DFT results

Formula; Case; Method; Remark; Result
Si(100)-(2×1), with one H on each dimer atom; "etch step F2(g) → F (on a further Si and a further Si) + F (on the site's own Si), with the surface's Si-Si parted (the first reaction of F2 near the Si-Si dimer bond of (*Ge)(*Si)(*SiH)SiH; Ge in place of one of the site's Si neighbours), 1.18 nm² cell"; r2SCAN+rVV10; "this method missed its lab check on barriers; another bond may react more easily; no saddle was found"; activation energy referenced to the starting configuration of the path 0.00 eV
α-cristobalite SiO₂(101) with an F coverage of 4.9 nm⁻²; "etch step (*O)2SiF2 + HF(g) + H2O(g) → (*O)SiF3 + *OH + H2O(g) (HF breaking the Si-O back bond, with H2O as the proton's relay; once the site has reacted with 1 HF), 1.63 nm² cell"; HSE06-D3(BJ)//r2SCAN+rVV10; r2SCAN+rVV10 missed its lab check on barriers; "intrinsic activation energy (relative to the adsorbed reactant) 0.75 eV; transition-state energy relative to the separated reactants -0.05 eV; reverse activation energy from the adsorbed products 0.53 eV"